Crystal & Space group & Case & Theory & Mean atomic volume [Å³ per atom] \\
\hline
Co3 Fe1 In4 Ti8 & P1, #1 & at 12 GPa & DFT-PBEsol & 14.9 \\
Zr2C & P-3m1 & - & DFT (LDA) & 16.4 \\